(010)-oriented Co7Al12 surface [P-1], terminated by half a layer of CoAl2, with CoAl beneath | r²SCAN | sphere-integrated magnetic moment of the topmost cobalt atoms 1.00 μ_B
CuB2S4O16 [P-1], (110) surface, ending in O over O, SO (out of SO2), O (out of SO2), O, B, S and 2 O, from the bulk band edges | r²SCAN | VBM depth below vacuum 9.3 eV
CaMgSe2 [R-3m], Al_Mg | r2SCAN with HSE06 band edges | N_unpaired (q = +1) 0.00 | N_unpaired (q = 0) 1 | N_unpaired (q = -1) 0.00
K5Na3Mo4O16 [P1], Nd_Na, site 1a at 0.72 0.38 0.59 | r2SCAN with HSE06 band edges (remark: further charges may be stable) | E_ZPL (hole capture, initial charge +1) 4.52 eV | structural relaxation energy after a defect of charge +1 captures a hole 0.43 eV | average phonon energy for hole capture in charge state +1 83 meV | lower bound to the Huang-Rhys S factor for hole capture at a centre in charge state +1 5.1 | classical NMP hole-capture barrier (initial charge state +1) 9.84 eV | peak photon energy emitted if hole capture by the +1 charge state is radiative 4.09 eV
(001)-oriented Sr3Ge2B6O16 surface [P-1], terminated by half a layer of O, with GeO, half a layer of O and BO beneath, from the bulk band edges | HSE06 | VBM depth below vacuum 11.3 eV
Sr2Ni2Cu [R-3m] | r2SCAN+rVV10 | single-layer thickness (outermost atoms, center to center) 4.74 Å | layer strain upon isolation from the bulk 0.4 % | interlayer d-spacing of the bulk 8.85 Å | distance of closest approach between atoms of different layers 4.03 Å
Ca4P6O19 [P-1], Ca_i | r2SCAN with HSE06 band edges (remark: further charges may be stable) | (2+/0) CTL above the VBM 4.43 eV | (2+/0) CTL below the CBM 3.01 eV
Bi12SnO20 [I23], V_O, site 8c at 0.19 0.19 0.19, in the growth that favours it most | r2SCAN with HSE06 band edges (remark: further charges may be stable) | formation energy E_f of the defect with charge +2 for a Fermi level at the top of the valence band -3.15 eV | formation energy E_f of the defect with charge +1 for a Fermi level at the top of the valence band -0.47 eV | formation energy E_f of the defect with charge 0 for a Fermi level at the top of the valence band 1.76 eV
Sr11In3Al4 [Fm-3m], neutral In vacancy, In-rich | r²SCAN | formation energy before relaxation 1.64 eV | change in total magnetic moment 1.1 μ_B
MgS [R3m], (01-12) surface, ending in half a plane of Mg over S, Mg, S and Mg and, on the other side, ending in half a plane of Mg over S, Mg and S | r²SCAN | avg. surface energy γ_s 0.76 J m-2 | offset of occupied surface levels above the VB edge 1.06 eV | tensile surface stress averaged over both faces and all in-plane directions -0.1 N/m
YScO3 [Ibca], O diffusion via vacancies, ion charge: -2, path: the easiest | HSE06 on a learned potential's paths | migration barrier 0.87 eV
ordered Bi2Se1.5S1.5 [Pmc2_1], H_i | DD-RSH-CAM (remark: further charges may be stable) | (+/-) CTL above the VBM 1.59 eV | (+/-) CTL below the CBM 0.02 eV